First-principles data

compound	space group	method	remark	formation energy referenced to the I4/mmm phases of Co2WSi2 and Co2RuSi2 [meV/atom]
Co4RuWSi4	Cmmm	HSE06	doubtful: the cell and its end members may not have kept one structure	21.98